r2SCAN gives Ga substituting for Si (next to 1 Ge and 3 Sn) in Sn2GeSi (space group P3m1) (1 in 8) a cell parameter a of 4.264 Å, a lattice parameter c of 14.24 Å, an average bond length at the dopant site (4 nearest neighbors) of 2.561 Å and a relative variation of the volume per atom of 0.082 %.
MACE-MPA-0 (machine-learned potential) gives MgCdSn2O6 (space group R3) a c44 of 42.43 GPa.
PET-OMAD-S (machine-learned potential) predicts that ordered Sn1.5Ge1.5N4 (space group Pm, #6) has a V/N of 14.4 Å³/atom.
LDA predicts that a neutral Al-on-P antisite (site 2 of 2) in Al6P2AsSb3 (space group Pmm2) (24-atom cell) (remark: doubtful: the moment doesn't fit the electron count, so bands are partly filled on this k-mesh) has a net spin magnetic moment per cell of 0.526 Bohr magnetons and a maximum atom-resolved spin moment of 0.213 Bohr magnetons.
PBE+D3(BJ) gives Bi1 Sb1 Se3 (space group R3m, #160) (under -0.5% of biaxial strain in the (0001) plane) a cell parameter a of 4.065 Å and a lattice parameter c of 28.39 Å.
HSE06 predicts that a two-dimensional (2D) nanosheet of Pt1 S4 Sn1 (space group P2/m, #10) (1 layer) has a theoretical E_g^dir of 2.656 eV.
GFN1-xTB (tight binding) predicts that Ge1 N8 Si4 Zr1 (space group Pm, #6) (remark: doubtful: it relaxed to a cell whose proportions differ from the given one's by over 8%) has a V/N of 11.7 Å³/atom.
PBE predicts that the point defect Ga_Ge (site 1 of 2) in Ge2 Hf1 O8 Zr1 (space group I-4, #82) (1 in 4) has a net spin magnetic moment per cell of 1 Bohr magnetons and a maximum atom-resolved spin moment of 0.097 Bohr magnetons.
r2SCAN predicts that a neutral Mg vacancy in MgCNi3 (space group Pm-3m) (35-atom cell) has a net spin magnetic moment per cell of 6.018 Bohr magnetons and a maximum atom-resolved spin moment of 0.288 Bohr magnetons.
vdW-DF-C09 gives the point defect Fe_Mo in Mo1 Se2 (space group P63/mmc, #194) (under -3% of biaxial strain in the (0001) plane, 1 in 8) (remark: doubtful) a net spin magnetic moment per cell of 2 Bohr magnetons.
HSE06@PBE predicts that a (001)-oriented surface of galena (PbS) (space group Fm-3m, #225) (15.1 Å film) has a theoretical E_g^dir of 1.276 eV. Experimentally, bulk PbS (rocksalt, Fm-3m) has a smallest direct gap of 0.41 eV (300 K, direct).
PBE gives a two-dimensional (2D) nanosheet of S4 Se1 Si2 Sn2 Te3 an electronic DOS in a window of about ±0.4 eV centered on the Fermi energy of 0.267 states/eV per atom and a mixing enthalpy ΔH_mix with respect to SnSiS2Se2 and SnSiS2Te2 in the same 2D structure of -0.596 meV/atom.
mBJ predicts that Al3 Ga2 N8 Sc3 (space group Pm, #6) (remark: doubtful) has a reciprocal of the direction-averaged inverse hole effective mass of 4.096 m_e.
PBE0@PBE gives a (100)-oriented surface of Mg1 Se1 Te2 Zn2 (space group Imm2, #44) (4.3 Å film) a theoretical E_g^dir of 4.022 eV.
PBE+D3(BJ) gives a sheet of BiNbC2 (space group R3m) (2 layers) (remark: doubtful: the k-points may have missed a band edge, or a crossing of bands) a work function of 5.70 eV.
r2SCAN+D3(BJ) predicts that a two-dimensional (2D) nanosheet of Pt1 Te1 (space group R-3m, #166) (4 layers) has a mean distance to the closest neighbouring atom of 2.596 Å, a vertical distance between the top and bottom atoms of 24.23 Å and an avg. interlayer spacing of 6.753 Å.
PET-MAD-S 1.6 (machine-learned potential) gives the neutral point defect In_Cu in α-CuInSe2 (32-atom cell, from the pure elements) a defect formation energy of 0.85 eV.
PBEsol+D3(BJ) gives a (010)-oriented surface of γ-AlH3 (3.7 Å film) an ionisation energy of 5.94 eV.
LDA gives Ag1 In3 Ni1 (space group P3m1, #156) an electronic DOS in a window of about ±0.2 eV centered on the Fermi energy of 0.292 states/eV per atom.
LDA predicts that ZrTiO4 (space group I-4m2) has a V/N of 12.5 Å³/atom.
PBE gives Td-WTe2 an electronic DOS in a window of about ±0.4 eV centered on the Fermi energy of 0.292 states/eV per atom.
WC predicts that a (010)-oriented surface of As1 Ga3 P1 Sb1 (space group Imm2, #44) (8.1 Å film) has an electron affinity of 3.96 eV.
PBE+D3(BJ) predicts that a two-dimensional (2D) nanosheet of ordered GaSe0.5S0.5 (space group R3m, #160) (2 layers) has a theoretical E_g of 1.71 eV.
PET-OMat-S (machine-learned potential) gives C6 Hf1 Ta2 W3 (space group Pm, #6) an E_form of -0.28 eV/atom.
PBE gives a neutral Zr-on-V antisite in C15 ZrV2 (space group Fd-3m) (24-atom cell) an electronic DOS in a window of about ±0.4 eV centered on the Fermi energy of 1.593 states/eV per atom.
LDA predicts that a (110)-oriented surface of Cu1 Se2 Tl1 (space group I-42d, #122) (8.3 Å film) has an electron affinity of 4.86 eV.
revPBE predicts that a two-dimensional (2D) nanosheet of B1 N1 (space group P-6m2, #187) (2 layers) (remark: doubtful) has an electron affinity of 1.22 eV. When B1 N1 (cubic, F-43m) is measured, the electron affinity is -0.3 eV.
r2SCAN gives the neutral point defect V_Al (site 2 of 2) in Al2 S3 (space group Cc, #9) (30-atom cell, S-rich) a defect formation energy of 2.48 eV.
PBE predicts that a (11-20)-oriented surface of ordered Si0.5Ge0.5 (space group P-3m1, #164) (5.9 Å film, hydrogen-capped) has an ionisation energy of 5.08 eV.
LDA gives a (110)-oriented surface of In1 Sb1 (9.1 Å film) an ionisation energy of 4.74 eV. In experiments on the (110) surface of In1 Sb1 (F-43m), the ionisation energy is 4.77 eV (single crystal, (110) face, photoelectric threshold).
PBE predicts that the point defect Cd_Ir in A15 Ti3Ir (space group Pm-3n, #223) (25% Cd) has an electronic DOS in a window of about ±0.4 eV centered on the Fermi energy of 1.293 states/eV per atom.
MACE-MPA-0 (machine-learned potential) gives the neutral point defect V_C (site 2 of 3) in C1 N1 Ti2 (space group Amm2, #38) (24-atom cell, from the pure elements) a defect formation energy of 1.14 eV.